Q: What does DFT-HSE06 give for the (11-20) surface of MgPbS2 (R-3m) (9.7 Å film)?
A: The average nearest-neighbor distance is 2.584 Å, the distance between the top and bottom atomic planes of the slab is 8.128 Å and the shortest interatomic distance d_min is 2.486 Å.

Task: estimate the PBEsol+DMFT result for the Co2Cr (010) surface (Cmcm) (12.8 Å slab).
Answer: maximum PM-phase persistent d-shell moment 0.712 μB, largest instantaneous d-shell magnetic moment 2.275 μB and quasiparticle mass enhancement factor m*/mb 1.739

Q: What does HISS give for the KRbSe5 (010) surface (Cm) (12.6 Å slab) (remark: doubtful: the cells may differ in a second way, such as a distortion that only some of them made, so their differences needn't come from the stated change)?
A: The electron affinity χ is 2.96 eV.

Q: What does DFT (LDA) give for the AgAl2Cu2 (100) surface (P4/mbm) (10.7 Å slab)?
A: The near-Fermi-level density of states (DOS, window half-width ≈ 0.2 eV) is 0.239 states/eV per atom.

Q: What does DFT-PBEsol give for the neutral point defect Pd(Al) (11-fold site) in Al6Ge2Pd (P31m) (supercell of 27 atoms)?
A: The near-Fermi-level density of states (DOS, window half-width ≈ 0.4 eV) is 0.282 states/eV per atom.

Task: estimate the DFT (LDA) result for the (100) surface of BaPt4Si4 (I4/m) (16.9 Å film).
Answer: work function φ 4.48 eV

Q: What does rev-vdW-DF2 give for BrCl3Ge4O4Zn2 (P1)?
A: The enthalpy of formation is -1.25 eV atom⁻¹.

Q: What does DFT-r2SCAN give for CuNiSiSr (P-6m2)?
A: The unit cell dimension a is 4.060 Å, the c lattice constant is 10.58 Å, the ρ_calc is 5.230 g/cm3, the average nearest-neighbor distance is 2.524 Å and the shortest interatomic distance d_min is 2.353 Å.

Q: What does DFT-HSE06 give for the ClNdTe (001) surface (P4/nmm) (8.0 Å slab) (remark: doubtful: it includes the strain energy of another functional's geometry)?
A: The surface energy σ is 0.39 J/m².

Q: What does DFT (LDA) give for CoFe3Ni12 (P4/mmm)?
A: The near-Fermi-level density of states (DOS, window half-width ≈ 0.4 eV) is 1.141 states/eV per atom, the spin polarization near EF is -61.76 % and the largest on-site spin moment is 2.763 μB.

Task: estimate the PET-MAD-S 1.6 (machine-learned potential) result for Cd4Mg4S4SeTe3 (I4/mmm).
Answer: compression modulus 64 GPa

Q: What does DFT-HSE06 give for the Ag2Au6Ge (010) surface (Cmmm) (21.1 Å slab)?
A: The calculated band gap Eg is 0.00 eV.

Q: What does revTPSS give for a neutral Bi vacancy in Ba2CuBiO6 (I4/mmm) (40-atom cell, from the pure elements) (remark: doubtful: it includes the strain energy of another functional's geometry)?
A: The E_form is 7.41 eV.

Task: estimate the DFT-HSE06 result for InRu2Zn11 (Pmma) (middle pair).
Answer: near-Fermi-level density of states (DOS, window half-width ≈ 0.4 eV) 0.296 states/eV per atom

Q: What does DFT-HSE06 give for the point defect Zn(Al) (6-fold site) in mullite-type Al4Bi2O9 (sublattice concentration 1/8)?
A: The calculated largest gap near EF is 3.941 eV and the calculated HOMO-LUMO gap is 0.000 eV.

Q: What does MN15-L give for the neutral point defect V(Sc) (site 3 of 4) in Al3N8Sc5 (P4mm) (supercell of 32 atoms)?
A: The calculated largest gap near EF is 0.684 eV and the calculated HOMO-LUMO gap is 0.000 eV.